According to r2SCAN, InGa3NAs3 (space group No. 6) ((010) biaxial strain, ε = +2%) has a longest distance from As to its first shell of neighbours of 2.706 Å and a strain normal to the (010) plane of -1.115 %.